| Formula | Symmetry | Functional | Result |
|---|---|---|---|
| Fe3Ag3Sb2 | P4mm | r²SCAN | density of states within about 0.2 eV of the Fermi level 0.444 states/eV per atom; spin polarisation near the Fermi level -37.42 %; largest spin moment on one atom 2.796 μB |
| TaVS5 | I4mm, no. 107 | PBEsol | density of states within about 0.2 eV of the Fermi level 0.599 states/eV per atom |